Simulation summary

compound & symmetry & case & method & result \\
\hline
hexagonal Re1 Si1 Ti1 & P6̄2m & +3% uniaxial strain along [0001] & r²SCAN & density of states within about 0.2 eV of the Fermi level 0.242 states/eV per atom; energy relative to the unstrained cell 10.81 meV/atom; uniaxial stress, positive in tension 7.839 GPa \\
rhombohedral As2 I1 P1 & R3̄m & at 4.5 GPa & LAK & density of states within about 0.2 eV of the Fermi level 0.458 states/eV per atom; mean Fermi velocity 9.010 10⁵ m/s \\
FeCo2Sn3 & Cmmm & -1% uniaxial strain along [100] & GGA-PBEsol & density of states within about 0.2 eV of the Fermi level 1.037 states/eV per atom; spin polarisation near the Fermi level -61.49 %; largest spin moment on one atom 1.384 μB; energy relative to the unstrained cell 1.007 meV/atom; uniaxial stress, positive in tension -1.911 GPa \\
monoclinic Mo1 N1 W1 & P2/m & - & RPBE & density of states within about 0.2 eV of the Fermi level 0.571 states/eV per atom \\
cubic Ir1 Ni1 & Pm3̄m & at 1.5 GPa & GGA-PBEsol & density of states within about 0.2 eV of the Fermi level 1.142 states/eV per atom; mean Fermi velocity 4.074 10⁵ m/s \\
rhombohedral Co2 La1 Si1 & R3̄m & - & GGA-PBE & density of states within about 0.2 eV of the Fermi level 0.937 states/eV per atom; mean Fermi velocity 2.381 10⁵ m/s \\
orthorhombic N3 Ta1 V1 W1 & Amm2 & - & LAK & density of states within about 0.2 eV of the Fermi level 0.422 states/eV per atom \\
Ti3VB4 & Pm & +2% biaxial strain in the (001) plane & r²SCAN & density of states within about 0.2 eV of the Fermi level 0.485 states/eV per atom \\